{"formula": "Si migration along the Si¹⁺–O–Si³⁺ path at the Si(110)/SiO2 interface under +3.2% strain (model C, across 29, ∠Si–O–Si = 144°)", "xc": "HSE06 (CP2K, on relaxed structures, arrangements: 3)", "reaction energy of the hop [eV]": 0.800}